Calculations on DyMoB4 (Pbam) with GW (G0W0 from HSE06) (remark: 4f levels left out) yield a calculated energy gap of 0.45 eV.
Calculations on Br2 Cu3 F6 Ti1 (C2/m) with r²SCAN+U yield a formation enthalpy of -2.04 eV/atom.
With r²SCAN+rVV10, we obtain for Bi1 N3 O9 (P21/c) a CB effective mass mn* within the layers of 4.8 m₀, a conduction-band density-of-states effective mass of 11 m₀, an effective density of states at the conduction band edge at room temperature of 8.7e+20 cm^-3, an energy of the next conduction band above the lowest one of 0.00 eV, a hole mass of 8.6 m₀ and a mh* (∥ layers) of 6.3 m₀.
Calculations on Fe1 Ir1 Y1 (Imma) with r2SCAN meta-GGA yield a magnetic moment per atom of 0.90 μB/atom.